## Na₃N (sodium nitride) [R3̄m]
DFT-r2SCAN results
mass density: 1.16 g/cc
energy above the convex hull of competing phases: 28 meV per atom
crystal binding energy relative to isolated atoms: 2.03 eV atom⁻¹
total density of states (TDOS) at EF: 0.31 per eV per atom

## Ni₃Sb [P6₃/mmc]
DFT-r2SCAN results
mass density: 9.84 g/cc
crystal binding energy relative to isolated atoms: 4.21 eV atom⁻¹
total density of states (TDOS) at EF: 0.805 per eV per atom